According to r2SCAN+rVV10, a gain peak (mostly the antisymmetric C-H stretch of CH3 bonded to Al) in the infrared difference spectrum (after less before, reacting groups only, field normal to the surface, 20 cm-1 line width) of the step Hf-O-H* + AlMe3 → Hf-O-AlMe2* + CH4 (earlier: HfCl4 binds at O-H and loses Cl as HCl, then H2O replaces the grafted group's Cl with OH, releasing HCl (three times)) on α-cristobalite SiO2(101) with 4.9 single silanols per nm² (1.6 nm² cell) (remark: such values missed their lab check in r2SCAN+rVV10; the product may have lower forms) has a harmonic wavenumber of 3075 cm-1.
At the rev-vdW-DF2 level, the band of the bend of CH bonded to two C and Hf (mixed with the C-C stretch of CH bonded to two C and Hf; the 3rd highest in wavenumber of 6 such; 4 modes per cell) at the reacting site after the step O-H* + HfCp2Cl2 → O-Hf(C5H5)2Cl* + HCl on OH-covered monoclinic HfO2(-111) (2.3 terminal OH nm⁻², 2.3 bridging OH nm⁻²) (1.3 nm² per periodic cell) (remark: such values missed their lab check in r2SCAN+rVV10; the product may have lower forms) shows a harmonic wavenumber (intensity-weighted mean) of 1063 cm-1.
According to DFT (PBEsol), the band of the Ge-H stretch of GeH3 bonded to Ge (mixed with the Si-H stretch of SiH bonded to three Si; 2 modes per cell) at the reacting site after the step Ge2H6(g) → GeH3* + GeH3* (at two bonded surface atoms (bare Ge and bare Ge)) on Si(110) covered with hydrogen except at the reacting site (1.3 nm² per periodic cell) (remark: the product may have lower forms) has a harmonic wavenumber (intensity-weighted mean) of 2089 cm-1.
According to r2SCAN+rVV10, the band of the Si-N stretch of NH2 bonded to Si (mixed with the motion of the slab's own bonds; 6 modes per cell) at the reacting site after the step N-H* + MoF6 → N-MoF5* + HF on β-Si3N4(0001) with 6.0 NH2 and 6.0 NH per nm² (1.5 nm² cell) (remark: such values missed their lab check in r2SCAN+rVV10; other bonds also changed, which the equation doesn't show; the product may have lower forms) has a harmonic wavenumber (intensity-weighted mean) of 869 cm-1 and a harmonic wavenumber with D in place of H of 825 cm-1.